According to HSE06, Sc4CoCu3 in P4/mmm (-3.6% biaxial strain in the (001) plane, other dimensions held) (remark: doubtful) has a largest spin moment on one atom of 1.410 μB.